Computed values

PdTa2S4Se2 (C2/m) was studied in r2SCAN+D3(BJ), where its mean distance from Ta to its 7 nearest neighbours equals 2.535 Å.
Sr2TaNbF14 (Pm) was studied in DFT (r2SCAN), where its mean distance from Ta to its 7 nearest neighbours equals 1.960 Å and its mean distance from Nb to its 7 nearest neighbours equals 1.960 Å.